Q: What does r²SCAN+U give for rhombohedral HgMnO3?
A: The magnetic moment per atom is 0.6 Bohr magnetons per atom.

Q: What does PBE give for shandite-type Ni3Pb2Se2 (R-3m)?
A: The E_f is -0.2 eV atom⁻¹.

Task: estimate the r²SCAN+rVV10 result for trigonal GeMoN2S (P3m1).
Answer: E_f -0.5 eV atom⁻¹

Task: estimate the r2SCAN result for hexagonal B12CoV5 (P6/mmm).
Answer: E_f -0.6 eV atom⁻¹

Q: What does r2SCAN give for orthorhombic FeMn2Sb2 (Ibam)?
A: The E_f is -0.1 eV atom⁻¹.

Task: estimate the G0W0 with the Wannier-Mott model (from r²SCAN) result for trigonal Bi2S3Se2Sn2 (P-3m1) (remark: with the binding by the Wannier-Mott model).
Answer: computed optical gap E_opt from G_0W_0 plus the Bethe-Salpeter equation 0.62 eV

In experiments on MgAl2H8 (P-3m1), the formation enthalpy is -23.1 kcal/mol, or -0.0911 eV/atom.
Q: What does vdW-DF-cx give for monoclinic magnesium aluminium hydride (C2)?
A: The E_f is 0.0 eV atom⁻¹.

Task: estimate the PBE result for orthorhombic RhY3 (Pnma).
Answer: volumetric mass density 5.65 g/cm3, formation energy with respect to competing phases -6 meV atom⁻¹, atomization energy per atom 5.08 eV atom⁻¹ and DOS at EF 1.30 per eV per atom